ωB97M-V//r²SCAN+rVV10 gives the reaction N-H* + BuCHCH2 → N-(BuCHCH2·H)* (BuCHCH2 = 1-hexene) on non-crystalline Si3N4 with 4.3 surface NH2 and 4.3 surface NH per square nanometer (supercell area of 1.16 nm²) (remark: r2SCAN+rVV10 missed its lab check on barriers; its edge-sharing tetrahedra may be unusually reactive; one patch of a glass that a learned potential made; the slab has a lower form) an activation barrier from the adsorbed state of 2.42 eV and an apparent activation energy relative to the separated reactants of 1.70 eV.

rev-vdW-DF2//r²SCAN+rVV10 gives the reaction Ge-H* + SiH3(NiPr2) → Ge-SiH3* + HNiPr2 (ligand exchange on a hydrogen-ended surface) on Ge(100) (2×1) surface with two H per dimer, one on each dimer atom (surface supercell of 1.28 nm²) (remark: not checked against measurements) an activation energy from the adsorbed state of 0.46 eV, a TS energy vs. separated reactants of 0.04 eV, a reverse activation barrier measured from the adsorbed final state of 0.44 eV and a ΔE‡_overall, largest rise from any state to a subsequent one, desorption step included of 0.46 eV.